Computed values

We ran PBEsol on HSE06 geometries on a titanium-on-hafnium substitution next to an aluminum-on-hafnium substitution in HZO in Pc, No. 7 (polar orthorhombic phase, Hf and Zr in alternate (001) planes, charge -2, spin 1/2, about C1 symmetry, nucleus: O with 2 Zr at 2.09 to 2.22 Å, 1 Al at 2.10 Å and 1 Ti at 2.12 Å, 2.12 Å from the atom with the most spin) and found that its Fermi contact hyperfine coupling a_iso of ¹⁷O is 2.98 MHz, its ¹⁷O dipolar hyperfine coupling T (A∥ = a_iso + 2T) is -2.26 MHz and its Voronoi spin population of the atom is 0.018 electrons.

When a silicon-on-aluminum substitution next to a germanium-on-aluminum substitution in α-aluminum oxide (charge +1, spin 1/2, about C1 symmetry, nucleus: O with 3 Al at 1.85 to 1.98 Å and 1 Ge at 1.95 Å, 1.95 Å from the atom with the most spin) is calculated with PBEsol on HSE06 geometries (remark: this charge is never the stable one), the Fermi contact hyperfine coupling a_iso of ¹⁷O is -136 MHz, the ¹⁷O dipolar hyperfine coupling T (A∥ = a_iso + 2T) is -19.9 MHz, the C_Q(¹⁷O) is 2.67 MHz and the Voronoi spin population of the atom is 0.125 electrons.

We ran HSE06 hybrid DFT on a selenium-on-oxygen substitution in monoclinic hafnia (charge +3, spin 1/2, on the O site with 3 Hf at a mean 2.08 Å, about C1 symmetry, nucleus: O with 1 Se at 1.93 Å and 3 Hf at 2.17 to 2.30 Å, 1.93 Å from the atom with the most spin) (remark: this charge is never the stable one) and found that its Fermi contact hyperfine coupling a_iso of ¹⁷O is -29.2 MHz, its ¹⁷O dipolar hyperfine coupling T (A∥ = a_iso + 2T) is -25.3 MHz, its C_Q(¹⁷O) is -5.98 MHz, its EFG asymmetry parameter η is 0.23, its Voronoi spin population of the atom is 0.144 electrons and its net s-electron spin within the atom's projector augmented-wave sphere is 0.004 electrons.

When a fluorine-on-oxygen substitution next to a chlorine-on-oxygen substitution in monoclinic zirconium dioxide in P2_1/c, No. 14 (charge -1, spin 1/2, on the O site with 3 Zr at a mean 2.09 Å and the O site with 3 Zr at a mean 2.09 Å, about C1 symmetry, nucleus: O with 4 Zr at 2.10 to 2.29 Å, 2.1 Å from the atom with the most spin) is calculated with HSE06 hybrid DFT (remark: this charge is never the stable one), the Fermi contact hyperfine coupling a_iso of ¹⁷O is 0.54 MHz, the ¹⁷O dipolar hyperfine coupling T (A∥ = a_iso + 2T) is -6.72 MHz, the C_Q(¹⁷O) is 0.43 MHz, the EFG asymmetry parameter η is 0.40, the Voronoi spin population of the atom is 0.073 electrons and the p-orbital spin population in the atom's PAW sphere is 0.017 electrons.

When F on O's site next to F on O's site in MgO in Fm-3m (charge +1, spin 1/2, about D2h symmetry, nucleus: O with 6 Mg at 2.02 to 2.14 Å, 2.02 Å from the atom with the most spin, mean of 4 alike) is calculated with r²SCAN on HSE06 geometries (remark: this charge is never the stable one; in a test radical the isotropic part was over 25% off the all-electron value), the Fermi contact hyperfine coupling a_iso of ¹⁷O is -21.6 MHz and the ¹⁷O dipolar hyperfine coupling T (A∥ = a_iso + 2T) is -0.54 MHz.

When N on O's site next to N on O's site in cubic Y2O3 in Ia-3 (charge +1, spin 1/2, about C2 symmetry, nucleus: O with 4 Y at 2.25 to 2.32 Å, 3.56 Å from the atom with the most spin, mean of 2 alike) is calculated with DD-PBE0 on HSE06 geometries, the Fermi contact hyperfine coupling a_iso of ¹⁷O is -0.23 MHz, the ¹⁷O dipolar hyperfine coupling T (A∥ = a_iso + 2T) is 0.37 MHz, the C_Q(¹⁷O) is -0.60 MHz and the Voronoi spin population of the atom is 0.002 electrons.

When a nitrogen-on-oxygen substitution next to a nitrogen-on-oxygen substitution in rutile germania (charge -1, spin 1/2, about C1 symmetry, nucleus: O with 3 Ge at 1.85 to 1.91 Å, 2.71 Å from the atom with the most spin) is calculated with DD-PBE0 on HSE06 geometries, the Fermi contact hyperfine coupling a_iso of ¹⁷O is -3.28 MHz, the ¹⁷O dipolar hyperfine coupling T (A∥ = a_iso + 2T) is -2.53 MHz, the C_Q(¹⁷O) is 7.54 MHz and the Voronoi spin population of the atom is 0.012 electrons.

We ran DD-PBE0 on HSE06 geometries on a hafnium-on-gallium substitution next to an iron-on-gallium substitution in monoclinic gallium(III) oxide (charge +1, spin 5/2, on the Ga site with 6 O at a mean 2.00 Å and the Ga site with 6 O at a mean 2.00 Å, about C1 symmetry, nucleus: O with 3 Ga at 1.87 to 2.10 Å and 1 Fe at 2.05 Å, 2.05 Å from the atom with the most spin) and found that its Fermi contact hyperfine coupling a_iso of ¹⁷O is -9.95 MHz, its ¹⁷O dipolar hyperfine coupling T (A∥ = a_iso + 2T) is -2.92 MHz, its C_Q(¹⁷O) is -2.57 MHz and its Voronoi spin population of the atom is 0.087 electrons.